{"formula": "a Si vacancy near the interface of SiO2 on Si(001) (model 3)", "case": "3.3 Å into the Si from interface 2, at a site bonded to 4 Si, Fermi level at the VBM of Si, against Si", "xc": "HISS", "remark": "one site in one model; the defect moves or rebonds away from this site; not checked against measurements", "E_f (q = +2) [eV]": 2.69}
{"formula": "an interstitial O2 molecule in amorphous In-Zn oxide (In:Zn = 2:1)", "case": "at a site beside a void where it rests at charge 0 as a triplet O2 molecule, with O bonded to no metal, and O bonded to Zn at 2.27 Å, Zn at 2.45 Å, Fermi level at the conduction band minimum, against O2 gas", "xc": "DD-PBE0", "remark": "a learned potential made the glass; not checked against measurements, and a related check on crystals missed; without dispersion; one site in one model", "E_f (q = 0) [eV]": 1.21, "E_f (q = -1) [eV]": 0.64, "E_f (q = -2) [eV]": 0.10}
{"formula": "cyclo[C(CC)CHCH(O)CHCH] adsorbed on Ru(10-11)", "xc": "r2SCAN+rVV10//rev-vdW-DF2", "remark": "the same calculation in rev-vdW-DF2 missed its lab check", "formation energy taking CH₄(g), H₂O(g) and H₂(g) as reference states [eV]": 7.24}
{"formula": "a-In-Ga-Zn-O (In:Ga:Zn = 5:1:3) containing an O_i defect", "case": "at a site where it rests at charge 0 as a peroxide ion, with O bonded to In at 2.15 Å, In at 2.15 Å, Ga at 2.33 Å, and O bonded to Ga at 1.91 Å, In at 2.51 Å, Fermi level at the conduction band minimum, against ½O2", "xc": "HISS", "remark": "a learned potential made the glass; not checked against measurements, and a related check on crystals missed; one site in one model", "E_f (q = 0) [eV]": 0.68, "E_f (q = -2) [eV]": -1.61}
{"formula": "SiCl3 adsorbed on Mo(111)", "xc": "r2SCAN+rVV10//rev-vdW-DF2", "remark": "the same calculation in rev-vdW-DF2 missed its lab check; some starts fell apart, so it may be short-lived", "formation energy taking HCl(g), SiH₄(g) and H₂(g) as reference states [eV]": -5.37}
{"formula": "CH₂CH* on C-precovered Ir(111), 3.9 C nm⁻²", "case": "1.03 nm² cell", "xc": "optB88-vdW//rev-vdW-DF2", "remark": "the same calculation in rev-vdW-DF2 missed its lab check on clean surfaces; the search may have missed a lower arrangement of the layer", "energy of formation from CH₄(g) and H₂(g) [eV]": 1.73}
{"formula": "an interstitial O2 molecule in amorphous In-Ga-Zn oxide (In:Ga:Zn = 4:1:1)", "case": "at a site beside a void where it rests at charge 0 as a triplet O2 molecule, with O bonded to Zn at 2.33 Å, and O bonded to no metal, Fermi level at the conduction band minimum, against O2 gas", "xc": "r²SCAN", "remark": "a learned potential made the glass; not checked against measurements, and a related check on crystals missed; without dispersion; one site in one model", "E_f (q = 0) [eV]": 0.60, "E_f (q = -1) [eV]": 0.47, "E_f (q = -2) [eV]": 0.21}
{"formula": "one added water molecule (whole or as two hydroxyls) in amorphous In-Zn oxide (In:Zn = 1:5)", "case": "at a site beside a void where it rests at charge 0 as two hydroxyls, with O bonded to Zn at 2.05 Å, Zn at 2.06 Å, Zn at 2.21 Å, and O bonded to Zn at 1.95 Å, Zn at 2.01 Å, Zn at 2.05 Å, Fermi level at the conduction band minimum, against water vapour", "xc": "HSE06 (relaxed in HSE06)", "remark": "a learned potential made the glass; not checked against measurements, and a related check on crystals missed; without dispersion; one site in one model; includes a lasting rearrangement of the glass", "E_f (q = 0) [eV]": -0.02}
{"formula": "substitutional hydrogen on an oxygen site, H_O, in amorphous indium tin zinc oxide (In:Sn:Zn = 3:1:2)", "case": "mean over sites, Fermi level at the conduction band minimum, against ½O2 and ½H2", "xc": "HSE", "remark": "a learned potential made the glass; not checked against measurements", "E_f (q = +1) [eV]": 2.59}
{"formula": "interstitial O in amorphous In-Ga-Zn oxide (In:Ga:Zn = 1:1:2)", "case": "at a site where it rests at charge 0 as a peroxide ion, with O bonded to Ga at 1.93 Å, In at 2.19 Å, and O bonded to In at 2.07 Å, Zn at 2.20 Å, Fermi level at the conduction band minimum, against ½O2", "xc": "HSE", "remark": "a learned potential made the glass; not checked against measurements, and a related check on crystals missed; a single hole may be bound too weakly; one site in one model", "E_f (q = -1) [eV]": 0.46}
{"formula": "F_i in amorphous InGaZnO₄ generated with a cooling rate of 3 K/ps", "case": "at a site where it rests at charge -1 as a fluoride ion, with F bonded to Zn at 2.09 Å, Ga at 2.13 Å, In at 2.32 Å, Fermi level at the conduction band minimum, against ½F2", "xc": "HSE", "remark": "a learned potential made the glass; not checked against measurements; one site in one model", "E_f (q = -1) [eV]": -2.98}
{"formula": "Ti(CH3CH(CH3)O)4(NH2) adsorbed on N/Ti-terminated TiN(100)", "xc": "RPBE//rev-vdW-DF2", "remark": "the same calculation in rev-vdW-DF2 missed its lab check", "ΔE_form, energy zero set by solid Ti and CH₄, H₂O, NH₃ and H₂ gases [eV]": 6.00}
{"formula": "CN adsorbed on the W (110) facet", "xc": "r2SCAN+rVV10//rev-vdW-DF2", "remark": "the same calculation in rev-vdW-DF2 missed its lab check", "formation energy taking CH₄(g), NH₃(g) and H₂(g) as reference states [eV]": 0.26}
{"formula": "oxygen vacancy (V_O) in amorphous indium gallium zinc oxide with In:Ga:Zn = 2:1:3", "case": "mean over 5 sites with 2 In + 1 Zn around the O site, Fermi level at the conduction band minimum, against ½O2", "xc": "HSE", "remark": "a learned potential made the glass; not checked against measurements", "E_f (q = +2) [eV]": 3.11}
{"formula": "MoO(H₂O)(NH₂)* on the Mo/N-terminated β-Mo₂N(001) surface", "xc": "optB88-vdW//rev-vdW-DF2", "remark": "the same calculation in rev-vdW-DF2 missed its lab check", "ΔE_form (ref. Mo(s), NH₃(g), H₂O(g), H₂(g)) [eV]": -2.78}
{"formula": "V_O near the Al₂O₃/Al₀.₂₅Ga₀.₇₅N(0001) interface", "case": "4.8 Å into the amorphous Al2O3 from interface 1, the Ga face, (0001), of Al0.25Ga0.75N against Al2O3, at a site bonded to 3 Al, Fermi level at the VBM of Al0.25Ga0.75N, against O2 molecules", "xc": "r²SCAN", "remark": "one site in one model; a nearby site is lower; a lower state of another sort isn't counted; not converged with the cell's size; a lower structure may be missing; not checked against measurements", "E_f (q = +2) [eV]": 3.37}
{"formula": "CH3C adsorbed on Si-terminated HfSi(210) (axes b < c < a)", "xc": "RPBE//rev-vdW-DF2", "remark": "the same calculation in rev-vdW-DF2 missed its lab check", "energy of formation from CH₄(g) and H₂(g) [eV]": 2.39}
{"formula": "Si-terminated hexagonal MoSi₂(10-11) with adsorbed SiCH₃", "xc": "optB88-vdW//rev-vdW-DF2", "remark": "the same calculation in rev-vdW-DF2 missed its lab check", "formation energy taking CH₄(g), SiH₄(g) and H₂(g) as reference states [eV]": -0.58}
{"formula": "CH₃CCCCH₂ on CsCl-type RuSi(110) terminated by both Ru and Si", "xc": "RPBE//rev-vdW-DF2", "remark": "the same calculation in rev-vdW-DF2 missed its lab check", "energy of formation from CH₄(g) and H₂(g) [eV]": 7.92}
{"formula": "Rh(CH₃C(O)CC(CH₃)O)(CO)₂ adsorbed on the Al/Rh-terminated RhAl(110) surface", "xc": "optB88-vdW//rev-vdW-DF2", "remark": "the same calculation in rev-vdW-DF2 missed its lab check", "ΔE_form (ref. Rh(s), CH₄(g), H₂O(g), H₂(g)) [eV]": 6.68}
{"formula": "O₂ interstitial in amorphous In-Ga oxide with a cation ratio of In:Ga = 1:2", "case": "at a site beside a void where it rests at charge 0 as a triplet O2 molecule, with O bonded to no metal, and O bonded to no metal, Fermi level at the conduction band minimum, against O2 gas", "xc": "HSE06 (relaxed in HSE06)", "remark": "a learned potential made the glass; not checked against measurements, and a related check on crystals missed; without dispersion; one site in one model", "E_f (q = 0) [eV]": 1.28}
{"formula": "F on O's site in amorphous In-Zn oxide (In:Zn = 5:1)", "case": "at an O site originally bonded to Zn at 1.86 Å, Zn at 1.98 Å, In at 2.04 Å, Fermi level at the conduction band minimum, against ½F2 and ½O2", "xc": "HISS", "remark": "a learned potential made the glass; not checked against measurements; one site in one model; the ion has left its site, so it's more like an interstitial near a neutral vacancy; includes a lasting rearrangement of the glass", "E_f (q = -1) [eV]": -0.48}
{"formula": "cyclo[C(CH₂CH₃)(SiCl₂)CHCHCHCH] adsorbate on Ni-terminated Ni₂Si(100) in the δ phase (setting with b < a < c)", "xc": "optB88-vdW//rev-vdW-DF2", "remark": "the same calculation in rev-vdW-DF2 missed its lab check", "formation energy ΔE_f with respect to gaseous CH₄, SiH₄, HCl and H₂ [eV]": 2.64}
{"formula": "O vacancy near the interface of Hf₀.₅Zr₀.₅O₂/SiO₂ on the Si(001) substrate", "case": "1.7 Å into the amorphous SiO2 from interface 3, the second interface of SiO2 with Hf0.5Zr0.5O2, at a site bonded to 2 Si, Fermi level at the VBM of Si, against O2 molecules", "xc": "HSE", "remark": "one site in one model; not checked against measurements", "E_f (q = +1) [eV]": 6.66, "E_f (q = 0) [eV]": 5.76}